Computed values

Formula & Symmetry & System & Functional & Result \\
\hline
Hf₂TiInC & No. 123 & - & SG4 & lowest zone-centre optic mode frequency (negative when imaginary) 124.5 cm⁻¹ \\
Sr₂Cu₃Ge & No. 166 & - & r²SCAN & bulk modulus K 59 GPa \\
MgCu2SiSeTe3 & Cm & - & mBEEF & calculated band gap Eg 1.17 eV \\
Ti₂InC MAX phase & - & under biaxial strain of +2.4% in the (10-10) plane & PBEsol & average volume per atom 15.2 Å^3/atom \\
SrRhGeSi₂ & No. 107 & - & PET-OMat-S (machine-learned potential) & average volume per atom 19.1 Å^3/atom \\
Zn2NiCu & P4/mmm & - & PET-OMat-S (machine-learned potential) & ΔHf -0.17 eV/atom \\
ZnAl2SnN4 & I-4 & - & MACE-MPA-0 (machine-learned potential) & average volume per atom 12.2 Å^3/atom \\
Nb₄TiMo & No. 164 & - & HSE06 & C33 237.4 GPa; C44 38.08 GPa; Poisson's ratio νH in the Hill approximation 0.419; longitudinal wave speed cL in a polycrystal 5.211 km s⁻¹; transverse wave speed cT in a polycrystalline solid 1.945 km s⁻¹; θD from the mean sound velocity 254.8 K \\